First-principles data

crystal  space group  case  method  remark  result
pristine Cu(111) against a β-Si3N4(0001) surface carrying 6.0 OH and 6.0 NH groups per nm²  -  initial uptake of trichloro(cyclopentadienyl)hafnium with no inhibitor, precursor pressure at the surface 10 Pa  transition-state theory on rev-vdW-DF2//r2SCAN+rVV10 (no better than guessing on published processes)  this method missed its lab check on sticking probabilities; first steps on ideal surfaces, not a film's selectivity; the limits are for a further step that takes 1 s or no time; the slab has a lower form; this approach missed its lab check on selectivity  lower limit of log10 of the uptake rate on Cu(111) over that on hydroxylated Si3N4 (150 °C) -3.3; lower limit of log10 of the uptake rate on Cu(111) over that on hydroxylated Si3N4 (250 °C) -4.9; lower limit of log10 of the uptake rate on Cu(111) over that on hydroxylated Si3N4 (350 °C) -6.0; upper limit of log10 of the uptake rate on Cu(111) over that on hydroxylated Si3N4 (150 °C) 6.2; upper limit of log10 of the uptake rate on Cu(111) over that on hydroxylated Si3N4 (250 °C) 5.6; upper limit of log10 of the uptake rate on Cu(111) over that on hydroxylated Si3N4 (350 °C) 4.9
Rh  Fm-3m, no. 225  step along [011] on the (100) surface, 10-fold coordinated Rh atom (neighbors within 3.20 Å) on the stepped (3 -1 1) surface with 4.0 Å wide terraces and unreconstructed single-layer steps  DFT (PBEsol)  -  outward displacement from the bulk site (normal to the vicinal surface) 0.04 Å; mean change in its bond lengths from the bulk -0.3 %; centre of its occupied d states (relative to the Fermi level) -2.74 eV
Sc2O3 (bixbyite), (111) surface, no adsorbates  -  reaction Sc(HCOO)* + HCOOH(g) → Sc(HCOO)2* + H* (on O) at a top Sc atom (originally bonded to 5 O), surface unit cell of 1.67 nm²  ωB97M-V//r2SCAN+rVV10  not checked against measurements; a state may be metastable  reaction energy of the ligand's uptake -1.51 eV
the reaction Ta(NH3)I3* → Ta(NH3)I2* + I* on N-terminated ε-TaN(10-11)  -  -  rev-vdW-DF2  this method missed its lab check; the saddle has no imaginary mode on a rigid slab  activation barrier from the adsorbed reactant 0.04 eV
gas-phase reaction AlH2(OH) → AlH(OH) + H  -  -  ωB97M(2)//PBE0-D3(BJ)  not checked against measurements  bond dissociation enthalpy at 298 K 354.8 kJ/mol
gaseous IrF3Cl⁻  -  triplet, anion of: chlorotrifluoroiridium  ωB97X-D3(BJ)  -  highest Hirshfeld spin population on one F atom 0.16; Hirshfeld spin population on the Cl atom 0.05
perovskite modification of SrTiO3  -  (001) film at 0% biaxial strain, space group Cc, pseudocubic axes a ≤ b, single domain at 0 K and fixed strain  DFT (PBEsol)  the same calculation in r2SCAN+rVV10 missed its lab check; a very soft mode makes the permittivity uncertain normal to the film; functionals disagree on how polar it is; the cell is polar, so this may be a frozen ferroelectric's response; its symmetry isn't settled; omits the quantum motion that keeps real SrTiO3 non-polar  mean static permittivity 249; static permittivity normal to the film 279; static permittivity along a 232; static permittivity along b 237; static permittivity along c 279
the reaction Nb(N(CH3)2)* → Nb* + N(CH3)2* on Si-terminated NbSi2(10-12)  -  -  r2SCAN+rVV10//rev-vdW-DF2  this method puts whole depositions too far uphill; the surface itself rearranges  reaction energy (each species adsorbed separately) -0.04 eV
surface reaction MoCl5* + Al* ⟶ MoCl4* + AlCl* on the Mo(321) slab  -  -  harmonic transition-state theory on r2SCAN+rVV10//rev-vdW-DF2  the same calculation in rev-vdW-DF2 missed its lab check on barriers; the barrier may be far too high, as the path may not begin at the reactant's lowest pose  log10 of the forward rate constant in s⁻¹ (200 °C, per site at unit coverages) 2.5; log10 of the forward rate constant in s⁻¹ (300 °C, per site at unit coverages) 4.3; log10 of the forward rate constant in s⁻¹ (400 °C, per site at unit coverages) 5.6; log10 of the backward rate constant in s⁻¹ (300 °C, per site at unit coverages) -3.2
diamond cubic Si  -  As–N complex (As_Si–N_Si), charge 0, C3v symmetry, local vibrational mode: the only one, 2-fold degenerate  RPBE at r2SCAN's lattice  -  harmonic wavenumber (64-site cell, one k-point) 668 cm-1
SiGe  F-43m  recoiling Si atom, bonded to 4 Ge, 144-atom cell at 0 K, kicked along [1 1 0.17], 28° from pointing at a bonded neighbour, on a line that passes 0.5 Å from the Si atom 3.9 Å ahead, one trajectory after a recoil of 22.6 eV  r2SCAN molecular dynamics  -  time of the highest potential energy 143.2 fs; distance of the struck atom from its site (at the highest potential energy) 4.78 Å; closest Ge-Ge approach in the cell 2.15 Å; closest Ge-Si approach in the cell 1.62 Å; closest Si-Si approach in the cell 2.06 Å
monoclinic HfO2  P21/c, no. 14  S at the O position, charge +1, spin 1/2, on the O site with 3 Hf at a mean 2.08 Å, about C1 symmetry, nucleus: O with 4 Hf at 2.13 to 2.29 Å, 2.92 Å from the atom with the most spin  DD-PBE0 on HSE06 geometries  this charge is never the stable one  isotropic ¹⁷O hyperfine coupling a -6.29 MHz; axial ¹⁷O hyperfine coupling b (A∥ = a + 2b) -2.41 MHz; quadrupole coupling eQVzz/h of ¹⁷O -0.90 MHz; net spin on the atom (in its Voronoi cell) 0.014 electrons
amorphous InGaZnO4 (cooled at 3 K/ps)  -  O atom (bonded to 1 In, 1 Ga and 1 Zn at 1.81 to 2.04 Å), defect-free, quenched sample 2  r2SCAN meta-GGA  such values missed their lab check; a learned potential made the glass  quadrupole coupling C_Q of ¹⁷O 5.86 MHz; field-gradient asymmetry η 0.20
the reaction C2H5* + O* → C2H4* + OH* on Ru(10-15)  -  -  optB88-vdW//rev-vdW-DF2  the same calculation in rev-vdW-DF2 missed its lab check  activation barrier from the separately adsorbed reactants 1.37 eV
surface reaction Al(CH3)2Cl2_ads → Al(CH3)2Cl_ads + Cl_ads on IrAl(110), Al/Ir termination  -  -  optB88-vdW//rev-vdW-DF2  this method puts whole depositions too far uphill  reaction energy (each species adsorbed separately) -0.60 eV
In-Ga-O in the amorphous phase (In:Ga at. ratio 1:2)  -  Ga atom (bonded to 5 O; 3.48 Å from the defect) at an O vacancy (charge +2; the missing O was bonded to 1 In and 2 Ga; nearest metals Ga at 1.7 Å, Ga at 1.9 Å, In at 2.2 Å, In at 3.2 Å and Ga at 3.5 Å)  LAK on r2SCAN geometries  such values missed their lab check; a learned potential made the glass; the sign means little, as η is near 1  quadrupole coupling C_Q of ⁷¹Ga -8.0 MHz
diffusion of the Si vacancy along the coherent interface of C54 TiSi2(001) with O-terminated α-quartz SiO2(0001)  -  coincidence cell of 1:1 surface cells, in-plane misorientation 0.1°, SiO2 slab strained by -2.9% and -3.4%, a axis shortest and c axis longest  r2SCAN meta-GGA  this method missed its lab check; an idealized interface  migration barrier (along [110]) 1.51 eV; migration barrier (in the plane, perpendicular to [110]) 1.25 eV; migration barrier in the easiest direction minus the bulk's 0.86 eV; migration barrier in the easiest direction minus the bulk's, plus the segregation energy -1.55 eV
O-segregated Ru(0001)/TaN(0001) coincidence interface, with TaN in the WC prototype and Ta-terminated  -  1.01 nm² of interface per solute atom, surface cell ratio 16:13, relative rotation 13.9°, residual TaN strain 2.2% / 2.2%  r2SCAN meta-GGA  not checked against measurements; an idealized interface, with no sites tried inside the TaN; the host has moments that may be an artifact; the conductor would break within itself first  free-surface segregation energy from an interstitial site in bulk Ru (negative if bound) (solute on the TaN fracture surface) -6.94 eV
hydroxylated anatase TiO2(001) carrying 4.7 singly coordinated OH per nm²  -  etch step *Ti + *OH + HBr(g) → *Ti-Br + H2O(g) (HBr turning OH into H2O), surface unit cell of 1.28 nm²  RPBE//r2SCAN+rVV10  not checked against measurements; other bonds change too  reaction energy (from the separated reactants to the separated products, at the best site found) 0.02 eV
aqueous-phase Si–C bond cleavage by H2O in a Si(OH)3-CH3 cluster model of low-k organosilicate glass  -  direct mechanism in pure water, no adduct, 3 extra explicit H2O, alternative to the lowest-energy path found  PBE0-D3(BJ)/SMD//B3LYP-D4  this method missed its lab check  Gibbs energy barrier at 25 °C (largest rise from the reactants or any minimum reached first) 201.8 kJ/mol
aqueous equilibrium [Ti(H2O)7]⁴⁺ ⇌ [Ti(OH)(H2O)5]³⁺ + H2O + H⁺  -  -  ωB97M-V/SMD//B3LYP-D4 with 12 explicit outer waters  this method missed its lab check; the method's mean absolute error on like measurements is 1.6 log units  pKa at 25 °C -14.0; standard Gibbs energy of reaction at 25 °C -80.1 kJ/mol
(2×2)-O_fcc/Ir(111) at θ_O = 0.25  -  Si atom (in Cl2Si; bonded to 2 Cl, and to O and Ir of the surface) of reacted Si2Cl6 (split into Cl2Si (on Ir and O), Cl3OSi (with O from the slab, on Ir) and Cl (on Ir)), surface coverage 0.98 nm⁻²  r2SCAN ΔSCF on r2SCAN+rVV10 geometries  not checked against measurements; other products may be lower  core-level Si 2p3/2 binding-energy shift (relative to Si bonded to 3 Cl and Si in gaseous Si2Cl6, after adding the adsorbate-free surface's work function) -2.00 eV; initial-state part of the Si 2p3/2 shift (relative to Si bonded to 3 Cl and Si in gaseous Si2Cl6, after adding the adsorbate-free surface's work function) 0.12 eV; final-state (screening) part of the Si 2p3/2 shift (relative to Si bonded to 3 Cl and Si in gaseous Si2Cl6, after adding the adsorbate-free surface's work function) -2.12 eV
hydroxylated α-Al2O3(0001) (15.3 bridging OH/nm²)  -  band of the O-H stretch of OH bonded to two Al (one mode per cell) at the reacting site after the step O-H* + SiH3(NSi2H6) → O-SiH3* + disilazane, 1.4 nm² supercell  r2SCAN+rVV10  the product may have lower forms  mean length of the stretching bonds 0.960 Å; Cartesian force constant between the bond's two atoms (along the bond) 48.7 eV/Å²
hafnon (HfSiO4)  -  Mo at the Hf position  r2SCAN with HSE06 band edges  less sure for a partly filled d or f shell; the host's gap may be too narrow  transition level above valence band (+2/+1) 1.95 eV; transition level below conduction band (+2/+1) 5.30 eV; transition level above valence band (+1/0) 3.11 eV; transition level below conduction band (+1/0) 4.13 eV; transition level above valence band (0/-1) 4.40 eV; transition level below conduction band (0/-1) 2.84 eV